Simulation summary

Experiment gives GeSe (Pnma) a formation enthalpy of -50.3 kJ/mol (298.15 K). We ran DFT-LDA on α-germanium selenide (space group #62) (remark: doubtful: it includes the strain energy of another functional's geometry) and found that its ΔE$_f$ is -0.20 eV per atom.